Calculated properties

Ba1 Cr1 H6 Na1 in F-43m was studied in r²SCAN, where its n-type DOS effective mass equals 1.9 m0, its effective density of states in the conduction band at room temperature equals 6.7e+19 per cm³, its energy difference from the first conduction band to the next with the same spin equals 0.44 eV and its separation of the two highest valence bands in the VBM spin channel equals 0.00 eV.